r2SCAN meta-GGA run on CaLaMgTaO6 (R3, no. 146) finished: volume = 12 Å³ per atom
r2SCAN+rVV10 run on SmPtGeBr7 (C2/m, no. 12) finished: volume = 29 Å³ per atom
r2SCAN meta-GGA run on Sc6Mn3Ni6RuGa2 (001) surface (C2/m, no. 12) finished: surface energy = 1.9 J/m²
r2SCAN meta-GGA run on Hf5Nb3 (P3m1, no. 156) finished: density = 11.80 g/cm³, energy above competing phases = 77 meV/atom, cohesive energy = 6.31 eV/atom, states at Fermi level = 0.95 per eV per atom
r2SCAN meta-GGA run on SrLa3SbSe4 (R3, no. 146) finished: density = 5.87 g/cm³, energy above competing phases = 63 meV/atom, cohesive energy = 5.03 eV/atom
r2SCAN+U+rVV10 run on CoCrF7 (I-4, no. 82) finished: largest atomic moment = 3.11 μB, magnetisation = 0.00 T, lead of parallel spins over the best other order = -84 meV per magnetic atom
r2SCAN meta-GGA run on AlMo2N5 (P-1, no. 2) finished: formation energy = -0.7 eV per atom
r2SCAN meta-GGA run on Be2AlPN4 (Pnma, no. 62) finished: formation energy = -1.3 eV per atom